RPBE//r²SCAN+rVV10 gives the reaction Si-H* + MoO2Cl2 → Si-MoO2Cl* + HCl (ligand exchange on a hydrogen-ended surface) on H-terminated Si0.5Ge0.5(100)-(2×1) with one H per dimer atom (1.22 nm² surface cell) (remark: not checked against measurements; one random arrangement of the alloy) a forward reaction barrier from the adsorbed state of 1.45 eV, a TS energy vs. separated reactants of 1.87 eV, an Eb,rev referenced to the adsorbed products of 0.75 eV and a max(Ej − Ei) over all states i and later states j of the reaction path, including the desorbed state of 1.87 eV.

HSE06-D3(BJ)//r²SCAN+rVV10 with a ωB97M-V cluster correction gives the etch step (*O)SiF3 + CHF3(g) → *OCHF2 + SiF4(g) (CHF3 breaking the last Si-O back bond; once the site has reacted with 2 HF) on α-cristobalite SiO2(101) with 4.9 F per nm² (1.63 nm² cell) (remark: r2SCAN+rVV10 missed its lab check on barriers) a ΔE‡ relative to the adsorbed reactants of 2.69 eV, an ETS (relative to separated reactants) of 2.53 eV, a reverse activation barrier with respect to the adsorbed final state of 2.73 eV and a max(E_later − E_earlier) over all pairs of states on the reaction pathway, desorption included of 2.69 eV.

HSE06-D3(BJ)//r²SCAN+rVV10 gives the reaction O-H* + SiH3(NiPr2) → O-SiH3* + HNiPr2 (first ligand exchange) on Si(100)-2×1 slab with one OH on every dimer atom on one side of the row and one H on every dimer atom on the other (1.18 nm² supercell) (remark: r2SCAN+rVV10 missed its lab check on barriers) a barrier height ΔE‡ referenced to the adsorbed reactant state of 0.38 eV, an energy of the transition state with respect to the infinitely separated reactants of -0.34 eV, a reverse activation barrier Ea,r with respect to the adsorbed products of 0.83 eV and an overall barrier Eb (biggest climb from any state to a downstream state, up to and including desorption) of 0.39 eV.

HSE06-D3(BJ)//r²SCAN+rVV10 predicts that the etch step (*C)3SiH + H2O(g) → (*C)2SiH(OH) + *CH (H2O breaking the Si-C back bond) on hydrogen-terminated 4H-SiC(0001) with one Si-H bond per top-layer Si atom (0.98 nm² surface cell) (remark: r2SCAN+rVV10 missed its lab check on barriers; on the hexagonally stacked one of this polytype's two terraces) has a ΔE‡ relative to the adsorbed reactants of 2.34 eV, an ETS (relative to separated reactants) of 2.23 eV, a backward barrier of 1.27 eV and an overall energy barrier (largest rise from any state to a later one) of 2.34 eV.

HSE06-D3(BJ)//r²SCAN+rVV10 gives the reaction O-H* + Sn(iPr)(NMe2)3 → O-Sn(iPr)(NMe2)2* + HNMe2 (first ligand exchange) on bixbyite In2O3(111) ALD starting surface with 3.4 bridging hydroxyls (OH) per nm² (1.78 nm² surface cell) (remark: r2SCAN+rVV10 missed its lab check on barriers) a forward reaction barrier from the adsorbed state of 0.09 eV, a TS energy vs. separated reactants of -1.67 eV, an Eb,rev referenced to the adsorbed products of 0.02 eV and a max(Ej − Ei) over all states i and later states j of the reaction path, including the desorbed state of 0.79 eV.

HSE06-D3(BJ)//r²SCAN+rVV10 predicts that the etch step (*N)2(*NH)SiF + COF2(g) → (*N)2SiF2 + *NH(COF) (COF2 breaking the Si-N back bond (to *NH)) on β-Si3N4(0001) with 6.0 NH2 and 6.0 NH per nm² (1.50 nm² cell) (remark: r2SCAN+rVV10 missed its lab check on barriers) has an intrinsic barrier from the adsorbed state of 2.71 eV, an ETS relative to the separated reactants of 2.40 eV, a barrier height for the reverse reaction of 0.69 eV and an overall barrier (largest rise from any state to a later one) of 2.71 eV.

r²SCAN+rVV10 gives the reaction O-H* + MoOCl4 → O-MoOCl3* + HCl at a full inhibitor layer of acetylacetone (enol) (bound by Hacac + OH* → C5H7O2* + H2O; 3.6 per nm²) on a-Al2O3 with a surface OH coverage of 7.2 per nm² (1.11 nm² supercell) (remark: not checked against measurements; from a constrained structure, not a true saddle; one patch of a glass that a learned potential made; the adsorbed precursor is ionized, so this holds only at about one per cell; the slab has a lower form) a transition-state energy relative to the adsorbed state of 2.11 eV.

RPBE//r²SCAN+rVV10 gives the etch step (*F)3(*O)2(*OH)HfF → the surface without it + HfF4(g) (HfF4 leaving; once the site has reacted with 4 HF) on bare m-HfO2(001) surface (1.06 nm² surface cell) (remark: not checked against measurements; it's only for a move to another site; the saddle may be that of another motion; the surface is metastable, as it has a lower form) a forward activation energy of 0.09 eV, a reverse barrier height referenced to the adsorbed products of 0.30 eV and a largest cumulative energy rise from any state to a later one on the reaction and desorption pathway of 1.21 eV.